Calculated properties

DFT (PBEsol) run on TaAlAg2 in Pccm, 2 + 2 superlattice finished: electronic density of states near the Fermi level (within about 0.4 eV) = 0.507 states/eV per atom
DFT (PBEsol) run on CsKSn₂P₂ in P3m1, 2 + 2 superlattice finished: E_f = -0.36 eV atom⁻¹
PBE+D3(BJ) run on MoVS₂TeSe in P3m1, 1 + 1 superlattice finished: electronic density of states near the Fermi level (within about 0.4 eV) = 0.352 states/eV per atom, electron spin polarization in an energy window around E_F = -25.57 %, highest spin moment of any atom = 0.643 μB
DFT (PBE) run on RuPd in R3̄m, 1 + 1 superlattice finished: product of resistivity and electron mean free path along the c direction = 4.583 10⁻¹⁶ Ω m²
PET-MAD-S 1.6 (machine-learned potential) run on Pb2CGe in R3m finished: atomic volume = 25.3 Å³ per atom
PET-OMat-S+D3(BJ) (machine-learned potential) run on MoWS3Se in P3m1, 1 + 1 superlattice finished: atomic volume = 18.1 Å³ per atom
DFT (PBE) run on cubic barium metaplumbate in Pm3̄m finished: E_f = -1.66 eV atom⁻¹
TPSS run on CoIrAl2 in P4/mmm (remark: doubtful) finished: highest spin moment of any atom = 0.387 μB
DFT (r2SCAN) run on Pb₃CdTe₂Se₂ in Cm, 1 + 1 superlattice finished: mean nearest-neighbour (NN) distance of tellurium for a coordination number of 6 = 3.191 angstrom, mean nearest-neighbour (NN) distance of selenium for a coordination number of 6 = 3.059 angstrom
MACE-MPA-0 (machine-learned potential) run on PdRuNi2Ge2Si2 in Pm, 1 + 1 superlattice finished: E_f = -0.45 eV atom⁻¹
hybrid DFT (HSE06) run on ScSbTe3, sheet (remark: doubtful) finished: ionization potential = 4.85 eV
PBE+D3(BJ) run on tin disulfide (SnS₂), atomically thin sheet, two layers, turned 180°, S over Sn finished: EA = 5.27 eV